DFT results

compound & symmetry & case & theory & remark & result \\
\hline
AlPdU & No. 189 & - & PBEsol & - & D$_{calc}$ 11.01 g/cm³; average nearest-neighbor distance 2.739 Å; length of lattice vector a 6.768 Å; lattice parameter c 4.235 Å; ⟨d$_{NN}$⟩ (Al site, 12-fold coordination) 2.959 Å \\
CGe$_{2}$Sn$_{3}$ & No. 115 & +1.5% uniaxial strain along [001], other dimensions held & PET-OMAD-S (machine-learned potential) & - & energy difference ΔE with respect to the unstrained lattice 1.636 meV atom⁻¹; uniaxial tensile stress (negative in compression) 1.458 GPa \\
VCrCo6 & P-6m2 & - & rVV10 & - & average volume per atom 10.8 Å^3/atom \\
CoFe$_{4}$IrSi$_{2}$ & No. 115 & - & HSE06 & - & density of states N(E) averaged over approximately E$_{F}$ ± 0.2 eV 0.162 states/eV per atom; degree of spin polarisation around E$_{F}$ 79.92 %; largest on-site spin moment 3.173 μB \\
C$_{2}$H$_{6}$Hg$_{2}$O$_{6}$S$_{2}$ & No. 15 & at 6 GPa & r²SCAN+D3(BJ) & - & reciprocal of the direction-averaged inverse hole effective mass 1.647 m0 \\
CsOsBr6 & R-3m & at 4 GPa & PBEsol & doubtful: a missing or small moment may come from starting with too little spin, or none & net spin moment 0.13 Bohr magnetons per atom \\
Ge$_{4}$HfMo$_{2}$Zr$_{3}$ & No. 38 & - & PET-OMat-S (machine-learned potential) & - & average volume per atom 17.9 Å^3/atom \\
Hg$_{5}$Ta & No. 123 & - & SevenNet-l3i5 (machine-learned potential) & doubtful: it relaxed to a cell whose proportions differ from the given one's by over 8%; without LO-TO splitting & top zone-centre optical mode 116 cm^-1 \\